Zn4HfSiO8 (space group I-4), neutral Zn interstitial, 28-atom cell, from the pure elements by DFT-PBEsol → ΔEf 2.74 eV
W2SSe3 (space group C2/m), ultrathin sheet, layer count 2 by optB88-vdW → IP 5.00 eV
fluorite-type LuH2, neutral vacancy on the hydrogen sublattice, 24-atom cell, Lu-rich growth conditions by PET-OMat-S (machine-learned potential) → ΔEf 0.21 eV
Ni4GeSi3 (space group Pm), silicon-site cobalt (site 1 of 3), 1 in every 12 substituted by DFT-PBE → ΔE_sub 1.84 eV